Simulation summary

## reaction NiCp(NO)* → Ni(Cp)* + NO* on Al/Ni-terminated NiAl(110) precovered with 10.7 H per nm², in-plane cell area 0.94 nm²
rev-vdW-DF2 results
remark: the barrier may be too high, as the path starts above the reactants' lowest state; the layer rearranges into a higher form than its reference, and a lower one may exist
TS Ni···N distance (bond cleavage): 2.74 angstrom
magnitude of the imaginary frequency at the transition state in the rigid-slab approximation: 107 1/cm
net atomic Bader charges summed over the adsorbate in the transition state: -2.01 e
ΔZPE‡ (forward): -0.05 eV